Ni₄Zn₃Ge (space group I4/mmm, #139) was studied in r²SCAN, where its ΔHf equals -0.24 eV atom⁻¹. Ba2SrReO6 (space group C2/m) was studied in MACE-MPA-0 (machine-learned potential), where its average volume per atom equals 16.3 Å³/atom. A vanadium substitutional on Mn in A-site-ordered perovskite EuCu₃Mn₄O₁₂ (1/8 substitution) was studied in r²SCAN (remark: not the ground state; doubtful), where its largest atomic spin magnetic moment equals 6.250 μ_B. Within rVV10, PtV₂S₆ (space group C2/m, #12) is found to have an electronic density of states near the Fermi level (within about 0.2 eV) of 0.202 states/eV per atom, a polycrystalline shear modulus in the Voigt-Reuss-Hill approximation of 24.07 GPa, a VRH Young's modulus of 62.09 GPa and a Poisson's ratio (Hill) of 0.290. As substituting for Te (next to 4 Ag and 2 Sb) in Ag3SbTe4 (space group C2/m) (1 in 12) was studied in GGA-PBEsol, where its substitution energy E_sub equals 0.55 eV. A Ga substitutional on Ge (site 2 of 2) in MgSnGe₂O₆ (space group R3, #146) (1/8 substitution) was studied in HSE (remark: doubtful: it includes the strain energy of another functional's geometry), where its substitution energy E_sub equals 1.28 eV. Within HSE, the (100) surface of AgZn2BO4 (space group I-42m) (4.7 Å film) is found to have a calculated band gap Eg of 2.55 eV. AcHO₂ (space group P2₁/m, #11) was studied in MACE-MPA-0 (machine-learned potential), where its ΔHf equals -2.70 eV atom⁻¹. Within HSE, the (112̄0) facet of RaO (radium oxide) (space group P6₃/mmc, #194) (15.5 Å slab) is found to have a surface energy σ of 0.50 J m-2. The (100) facet of Sr₂PbGe₂ (space group Cmmm, #65) (6.0 Å slab) was studied in r2SCAN+rVV10, where its surface energy σ equals 0.91 J m-2. An Al substitutional on Rh in Rh₃Bi₂S₂ (space group R3̄m, #166) (1/12 substitution) was studied in GGA-PBEsol, where its electronic density of states near the Fermi level (within about 0.4 eV) equals 0.454 states/eV per atom. A (100)-cut slab of ScHfSn (film thickness ca. 8 Å, Miller indices {110} in the underlying tetragonal lattice, Zr substitution at the outermost Sc positions) was studied in HSE12, where its electronic density of states near the Fermi level (within about 0.2 eV) equals 0.668 states/eV per atom. Within r2SCAN+SOC, CaIr₂RhAl₄ (space group R3̄m, #166) is found to have an electronic density of states near the Fermi level (within about 0.4 eV) of 0.239 states/eV per atom. A neutral vacant In site (12-fold site) in CaPt₂In₇ (space group I4/mmm, #139) (simulation box of 30 atoms) was studied in SOGGA, where its electronic density of states near the Fermi level (within about 0.4 eV) equals 0.431 states/eV per atom. Within r²SCAN, a Si substitutional on Ge (site 3 of 3) in ZrCo₆Ge₆ (space group Immm, #71) (1/12 substitution) is found to have a substitution energy E_sub of -0.66 eV. Within SOGGA, a P substitutional on N in a sheet of HfNAt (1/8 substitution) is found to have a calculated largest gap near EF of 0.902 eV and a calculated energy of the lowest unoccupied state relative to the highest occupied state of 0.902 eV. An Au substitutional on Pd (12-fold site) in HfPd₅Al (space group P4/mmm, #123) (1/20 substitution) was studied in HSE, where its substitution energy E_sub equals 0.59 eV. Within GGA-PBEsol, V₃W₆Cr₂ (space group C2/m, #12) is found to have a wavenumber of the lowest-lying optical phonon at the Brillouin zone centre (negative if imaginary) of 62.78 1/cm. The (100) facet of CaFeSn₃ (space group I4mm, #107) (7.1 Å slab) was studied in PBEsol+DMFT, where its maximum short-time (τ = 0) d-shell moment equals 2.334 μ_B and its effective mass enhancement equals 2.865. Within HSE, a Sb substitutional on Ta in LaTa₄O₁₂ (space group Im3̄m, #229) (1/8 substitution) is found to have a substitution energy E_sub of 5.82 eV. The (001) facet of Ta₂AlO₆ (space group P4₂/mnm, #136) (17.9 Å slab) was studied in GGA-PBEsol, where its ionization energy equals 5.00 eV. Within HSE12s, the (100) facet of Ni₄Cu₃ (space group I4/mmm, #139) (3.7 Å slab) is found to have an electronic density of states near the Fermi level (within about 0.2 eV) of 0.247 states/eV per atom, a spin polarisation near the Fermi level of -7.86 % and a largest atomic spin magnetic moment of 1.049 μ_B. Within r²SCAN, a Mo substitutional on Hf in HfTa₂N (space group P4/nmm, #129) (1/8 substitution) is found to have an electronic density of states near the Fermi level (within about 0.4 eV) of 0.665 states/eV per atom. Within GGA-PBEsol, the (110) surface of CuInSn2 (space group P4/mmm) (9.1 Å film) is found to have a surface energy σ of 0.46 J m-2. Within r²SCAN, the (100) facet of MoRh₂ (space group Pnma, #62) (4.7 Å slab) is found to have a surface energy σ of 2.65 J m-2. Hf4PdCu (space group P4/mmm) was studied in GGA-PBEsol, where its average volume per atom equals 18.5 Å³/atom. The (100) surface of Hg2ZnSTe2 (space group I-4m2) (4.3 Å film) was studied in HSEsol, where its ionization energy equals 5.59 eV. Within GGA-PBEsol, Y₄SeS₄ (space group P1̄, #2) is found to have an electronic density of states near the Fermi level (within about 0.4 eV) of 0.343 states/eV per atom. Within r²SCAN, the (112̄0) facet of RhPt₂Zn (space group R3̄m, #166) (9.6 Å slab) is found to have a mean nearest-neighbour distance of 2.605 Å, a slab thickness between the outermost nuclei of 8.447 Å and a shortest nearest-neighbor distance of 2.529 Å. Cr2In4SeS7 (space group Cm) was studied in GGA-PBEsol, where its average distance between Se and its 4 nearest neighbours equals 2.612 Å and its average distance between S and its 4 nearest neighbours equals 2.529 Å. The (010) facet of TiV₂WN₂ (space group Imm2, #44) (8.4 Å slab) was studied in r²SCAN, where its electronic density of states near the Fermi level (within about 0.2 eV) equals 0.809 states/eV per atom. A neutral Ge vacancy in V6Ge2P (space group P31m) (27-atom cell) was studied in GGA-PBEsol, where its electronic density of states near the Fermi level (within about 0.4 eV) equals 0.801 states/eV per atom.